With r²SCAN+rVV10, we obtain for CsVOF$_3$ [P4mm] a crystallographic density D$_x$ of 4.34 g/cc, an energy above the convex hull of competing phases of 41 meV atom⁻¹ and a cohesive energy per atom of 4.97 eV atom⁻¹.